Calculated properties

r2SCAN run on amorphous 1:4:1 indium-gallium-zinc oxide, In atom (bonded to 6 O; 3.99 Å from the defect) at interstitial H (charge -1; as a hydroxyl; nearest metals Ga at 2.4 Å, Ga at 2.5 Å, In at 2.5 Å, Ga at 3.3 Å and Ga at 3.5 Å) (remark: such values missed their lab check, which had only other elements; a learned potential made the glass; the structure isn't a minimum in HSE06; metals trap two of the electrons, and in HSE06 such forms are almost never as stable as charge +1; includes a lasting rearrangement of the glass; the sign means little, as η is near 1) finished: ¹¹⁵In quadrupolar coupling constant C_Q = 108 MHz, asymmetry parameter η of the electric field gradient tensor = 0.94